W3GaAl3Ge2 (C2, monoclinic), (001)-oriented surface, film thickness 13.3 Å by DFT-r2SCAN -> average nearest-neighbour interatomic distance 2.602 angstrom, distance between the top and bottom atomic planes of the slab 11.66 angstrom, separation of the closest pair of atoms 2.577 angstrom
NbCoB2 (Pnma), (010) surface, 4.7 Å film by DFT-r2SCAN -> average nearest-neighbour interatomic distance 1.960 angstrom, distance between the top and bottom atomic planes of the slab 3.175 angstrom, separation of the closest pair of atoms 1.774 angstrom
MgLaY (I4mm, tetragonal), (100)-oriented surface, film thickness 9.4 Å by DFT-r2SCAN -> average nearest-neighbour interatomic distance 3.301 angstrom, distance between the top and bottom atomic planes of the slab 8.106 angstrom, separation of the closest pair of atoms 3.202 angstrom
Mg6Pt2Ag (P-3m1), (10-10) surface, 4.0 Å film by DFT-r2SCAN -> average nearest-neighbour interatomic distance 2.580 angstrom, distance between the top and bottom atomic planes of the slab 2.979 angstrom, separation of the closest pair of atoms 2.508 angstrom
BaCa2P2 (P-3m1, trigonal), (10-11)-oriented surface, film thickness 10.8 Å by DFT-HSE06 -> average nearest-neighbour interatomic distance 2.949 angstrom, distance between the top and bottom atomic planes of the slab 9.227 angstrom, separation of the closest pair of atoms 2.827 angstrom
Pb3Sn2SeTe4 (I4/mmm, tetragonal), (100)-oriented surface, film thickness 6.7 Å by DFT-r2SCAN -> average nearest-neighbour interatomic distance 3.014 angstrom, distance between the top and bottom atomic planes of the slab 4.544 angstrom, separation of the closest pair of atoms 2.829 angstrom
LiCaAs (P4/nmm, tetragonal), (001)-oriented surface, film thickness 13.7 Å by DFT-HSE06 -> average nearest-neighbour interatomic distance 2.783 angstrom, distance between the top and bottom atomic planes of the slab 11.27 angstrom, separation of the closest pair of atoms 2.648 angstrom
IrPd2Zn5 (I4/mmm, tetragonal), (100)-oriented surface, film thickness 3.9 Å by DFT-r2SCAN -> average nearest-neighbour interatomic distance 2.526 angstrom, distance between the top and bottom atomic planes of the slab 3.663 angstrom, separation of the closest pair of atoms 2.432 angstrom